Simulation summary

Crystal  Symmetry  Case  Method  Result
tetragonal NiInGaTe<sub>4</sub>  I-4  -  GGA-PBEsol  D<sub>calc</sub> 6.202 g cm⁻³; average nearest-neighbor distance ⟨d<sub>NN</sub>⟩ 2.535 Å; a 5.824 Å; c 11.90 Å; average distance from the Ni site to its 4 nearest neighbors 2.453 Å
monoclinic C<sub>7</sub>H<sub>8</sub>N<sub>4</sub>Te  P2<sub>1</sub>  under 3 GPa pressure  HSE06+D3  average volume per atom 9 A^3/atom